DFT results

We ran vdW-DF2 on the neutral point defect V$_{P}$ in CrPd$_5$P [No. 123] (vs. pure elements, 28 atoms/cell) and found that its E$_f$ is 1.77 eV.
We ran r2SCAN meta-GGA on a neutral Te vacancy (next to 3 Zr) in Zr3TaTe8 [R-3m] (24-atom cell, from the pure elements) (remark: doubtful: it includes the strain energy of another functional's geometry) and found that its E$_f$ is 3.10 eV.
When a neutral Sn vacancy (site 2 of 2) in Ca9Sn3O2 [P-3m1] (28-atom cell, from the pure elements) is calculated with r²SCAN+D3(BJ)-ATM (remark: doubtful: it includes the strain energy of another functional's geometry), the E$_f$ is 4.32 eV.
We ran HSE06 hybrid DFT on the neutral point defect V$_{Nb}$ (site 1 of 2) in Nb$_4$GeSe$_8$ [No. 2] (vs. pure elements, 26 atoms/cell) (remark: doubtful: it includes the strain energy of another functional's geometry) and found that its E$_f$ is 3.57 eV.
We ran r2SCAN meta-GGA on the neutral point defect V$_{B}$ (6-fold site) in Ir$_2$B$_3$ [No. 194] (supercell size: 70 atoms, chemical potential limit: Ir-rich) and found that its E$_f$ is -0.51 eV.
We ran mBEEF on the neutral point defect V$_{Nb}$ in Ca$_4$HfNb$_3$N$_8$ [No. 166] (vs. pure elements, 32 atoms/cell) (remark: doubtful: it includes the strain energy of another functional's geometry) and found that its E$_f$ is 5.06 eV.
When a neutral vanadium interstitial in PbVAsO$_6$ [No. 149] (vs. pure elements, 27 atoms/cell) is calculated with DFT (PBEsol), the E$_f$ is -1.81 eV.
We ran DFT (PBEsol) on the neutral point defect V$_{Au}$ (11-fold site) in Ni$_2$AuIn$_2$ [No. 156] (vs. pure elements, 30 atoms/cell) and found that its E$_f$ is 1.78 eV.
We ran r²SCAN+SOC on the neutral point defect V$_{Ag}$ (11-fold site) in Ag$_5$ZnIn [No. 123] (vs. pure elements, 28 atoms/cell) (remark: doubtful: it includes the strain energy of another functional's geometry) and found that its E$_f$ is 0.59 eV.
When the neutral point defect V$_{Zr}$ (14-fold site) in Zr$_4$O [No. 221] (supercell size: 40 atoms, chemical potential limit: O-rich) is calculated with SCAN+rVV10 (remark: doubtful: it includes the strain energy of another functional's geometry), the E$_f$ is 1.08 eV.
We ran HSE06 hybrid DFT on the neutral point defect Nb$_{Ti}$ in Ti$_2$NbGe$_2$ [No. 127] (vs. pure elements, 40 atoms/cell) (remark: doubtful: it includes the strain energy of another functional's geometry) and found that its E$_f$ is 0.15 eV.
When the neutral point defect Te$_{i}$ in Na$_6$OTe$_2$ [No. 164] (vs. pure elements, 27 atoms/cell) is calculated with AM05 (remark: doubtful: it includes the strain energy of another functional's geometry), the E$_f$ is 1.21 eV.
We ran PET-MAD-S 1.6 (machine-learned potential) on the neutral point defect N$_{i}$ in D019 WIr$_3$ (supercell size: 24 atoms, chemical potential limit: Ir-rich) and found that its E$_f$ is 3.00 eV.
When the neutral point defect V$_{Te}$ (site 2 of 2) in Ga$_2$TeSe [No. 2] (vs. pure elements, 32 atoms/cell) is calculated with HSE06+D3(BJ) (remark: doubtful: it includes the strain energy of another functional's geometry), the E$_f$ is 3.33 eV.
When a neutral Se vacancy (site 4 of 5) in Cd8Se5Te3 [P3m1] (48-atom cell, from the pure elements) is calculated with r²SCAN+rVV10 (remark: doubtful: it includes the strain energy of another functional's geometry), the E$_f$ is 3.42 eV.
We ran r2SCAN meta-GGA on the neutral point defect Sb$_{i}$ in Al$_6$As$_5$Sb [No. 146] (vs. pure elements, 48 atoms/cell) and found that its E$_f$ is 3.93 eV.
When the neutral point defect Cs$_{i}$ in CsMnBiCl$_6$ [No. 149] (vs. pure elements, 27 atoms/cell) is calculated with DFT (PBEsol), the E$_f$ is -0.72 eV.
We ran PET-OMat-S (machine-learned potential) on the neutral point defect V$_{Mo}$ (site 7 of 8) in Ta$_3$WMo$_8$ [No. 1] (vs. pure elements, 24 atoms/cell) and found that its E$_f$ is 3.58 eV.
When the neutral point defect Cu$_{i}$ in SrPtH$_4$ [No. 71] (vs. pure elements, 36 atoms/cell) is calculated with AM05 (remark: doubtful: it includes the strain energy of another functional's geometry), the E$_f$ is 1.29 eV.
When the neutral point defect Ga$_{Ru}$ in Mg$_2$RuGa$_3$ [No. 166] (vs. pure elements, 24 atoms/cell) is calculated with SCAN+rVV10, the E$_f$ is 2.19 eV.
We ran PET-MAD-S 1.6 (machine-learned potential) on the neutral point defect V$_{Zn}$ (13-fold site) in BaLa$_2$Zn$_3$ [No. 123] (vs. pure elements, 24 atoms/cell) and found that its E$_f$ is 0.91 eV.
When the neutral point defect Hf$_{i}$ in HfTi$_2$SnS$_8$ [No. 10] (vs. pure elements, 24 atoms/cell) is calculated with vdW-DF (remark: doubtful: it includes the strain energy of another functional's geometry), the E$_f$ is -2.63 eV.
When the neutral point defect V$_{Sn}$ in Mg$_2$ScSn [No. 123] (vs. pure elements, 32 atoms/cell) is calculated with DFT (PBEsol), the E$_f$ is 3.08 eV.
We ran r2SCAN meta-GGA on the neutral point defect V$_{Bi}$ in Na$_3$Ba$_3$PBi$_2$ [No. 157] (vs. pure elements, 27 atoms/cell) (remark: doubtful) and found that its E$_f$ is 3.78 eV.
We ran r2SCAN meta-GGA on a neutral Cr-on-P antisite in LaCrP2O8 [P-3] (36-atom cell, from the pure elements) (remark: doubtful: the run may have ended in a false, metastable or unconverged electronic or spin state) and found that its E$_f$ is 2.93 eV.
We ran DFT (PBEsol) on the neutral point defect V$_{B}$ (site 2 of 2) in In$_2$BAs$_3$ [No. 156] (vs. pure elements, 48 atoms/cell) (remark: doubtful) and found that its E$_f$ is -0.99 eV.
When the neutral point defect V$_{Sn}$ (next to 3 Ge and 1 Sn) in SnGe [No. 8] (supercell size: 36 atoms, chemical potential limit: Ge-rich) is calculated with PET-MAD-S 1.6 (machine-learned potential) (remark: doubtful: a label or description may not fit the structure that was computed), the E$_f$ is 1.84 eV.
We ran DFT-LDA on the neutral point defect O$_{i}$ in VCr$_3$ [No. 123] (supercell size: 32 atoms, chemical potential limit: V-rich) (remark: doubtful: it includes the strain energy of another functional's geometry) and found that its E$_f$ is -2.14 eV.
We ran HSE06 hybrid DFT on the neutral point defect V$_{O}$ in SrPb$_2$O$_2$Cl$_2$ [No. 12] (vs. pure elements, 28 atoms/cell) (remark: doubtful: it includes the strain energy of another functional's geometry) and found that its E$_f$ is 3.76 eV.
When the neutral point defect Sc$_{La}$ in MgLaScIn [No. 216] (vs. pure elements, 32 atoms/cell) is calculated with HSE06 hybrid DFT (remark: doubtful: it includes the strain energy of another functional's geometry), the E$_f$ is 0.46 eV.
We ran DFT (PBEsol) on the neutral point defect H$_{i}$ in La$_2$Pd$_4$GaAl$_3$ [No. 21] (vs. pure elements, 30 atoms/cell) and found that its E$_f$ is -0.24 eV.
We ran HSE06 hybrid DFT on the neutral point defect V$_{Sc}$ in YScAsSe [No. 160] (vs. pure elements, 28 atoms/cell) (remark: doubtful: it includes the strain energy of another functional's geometry) and found that its E$_f$ is 2.84 eV.